DFT results

* Rb2ZrCl4Br2 (#12): LDA mh* (harmonic average over directions) 2.753 m_e
* CaZnO2 (#152): r2SCAN+D3(BJ) mh* (harmonic average over directions) 3.720 m_e
* InGaAl4P2Sb4 (#8): MS-PBEl mh* (harmonic average over directions) 0.191 m_e, mixing enthalpy with respect to Imm2 GaAl2PSb2 and Imm2 InAl2PSb2 0.779 meV/atom
* BaSrLaTaO6 (Cm): SCAN (remark: doubtful) mh* (harmonic average over directions) 3.277 m_e
* Rb2InBiI6 (#225): mBJ mh* (harmonic average over directions) 0.061 m_e
* 4H-cadmium(II) bromide: LDA (remark: doubtful) mh* (harmonic average over directions) 3.665 m_e
* PdSe6I2 (P-1): r2SCAN+D3(BJ) mh* (harmonic average over directions) 1.067 m_e
* Cu2CaSiTe4 (#42): GAM (remark: doubtful) mh* (harmonic average over directions) 0.567 m_e
* RbLi2BiCl6 (#148): r2SCAN mh* (harmonic average over directions) 3.725 m_e, Voigt–Reuss–Hill shear modulus 7.65 GPa, Hill-averaged Young's modulus 19.67 GPa, C11 32.68 GPa, C12 11.02 GPa
* MoZnInF6 (P312): r2SCAN+rVV10 mh* (harmonic average over directions) 3.756 m_e, maximum local spin moment 1.982 μ_B
* Sr6Te4SSe (#12): BEEF-vdW mh* (harmonic average over directions) 0.412 m_e
* RbMgAuTe2 (#67): HSE06 mh* (harmonic average over directions) 0.616 m_e
* diindium pentatelluride (#12): r2SCAN+D3(BJ) (remark: doubtful) mh* (harmonic average over directions) 0.304 m_e
* MgCd2Zn2S5 (#44): PBEsol mh* (harmonic average over directions) 0.452 m_e, Voigt–Reuss–Hill shear modulus 22.55 GPa, Hill-averaged Young's modulus 60.80 GPa, Poisson's ratio (Voigt–Reuss–Hill average) 0.348, polycrystalline longitudinal elastic wave velocity vl 4.868 km/s
* MgCdZnS3 (#186): LDA mh* (harmonic average over directions) 0.576 m_e
* Sr2CN2F2 (#164): r2SCAN (remark: doubtful) mh* (harmonic average over directions) 6.373 m_e
* BaBi2O4 (R-3m), sheet, 1 layer: r2SCAN+D3(BJ) mh* (harmonic average over directions) 0.956 m_e
* Cs2AsP2 (#12): r2SCAN mh* (harmonic average over directions) 0.792 m_e
* Sn4Ge4Se5Te3 (Pm): r2SCAN-L mh* (harmonic average over directions) 0.387 m_e
* FrCsAu6Se4 (#12): PBEsol mh* (harmonic average over directions) 0.433 m_e, Voigt–Reuss–Hill shear modulus 5.88 GPa, Hill-averaged Young's modulus 15.28 GPa, mixing enthalpy with respect to P-3m1 FrAu3Se2 and P-3m1 CsAu3Se2 0.168 meV/atom, Poisson's ratio (Voigt–Reuss–Hill average) 0.299, polycrystalline longitudinal elastic wave velocity vl 1.548 km/s
* Na3Li2RuO4 (#5): PBEsol (remark: doubtful) mh* (harmonic average over directions) 2.442 m_e
* Ca7PbO4Po4 (#121): PBEsol mh* (harmonic average over directions) 0.409 m_e, mixing enthalpy with respect to P4/nmm Pb2OPo and P4/nmm Ca2OPo 28.87 meV/atom
* NaTaBr6 (C2/m), sheet, 2 layers: SG4 mh* (harmonic average over directions) 2.425 m_e
* InSbSSe2 (#156), sheet, number of layers: 2: revTPSS mh* (harmonic average over directions) 0.422 m_e